First-principles data

[PBEsol] Pt₉Al₂In [P-3m1]: bulk modulus B = 245 GPa
[GFN1-xTB (tight binding)] Sn₄SiGe₅ [R3m]: bulk modulus B = 57 GPa